Calculated properties

PET-OMat-S (machine-learned potential) gives ThMn12-type LaFe12 (remark: without LO-TO splitting) a highest phonon wavenumber at q = 0 (without LO–TO splitting) of 349 1/cm.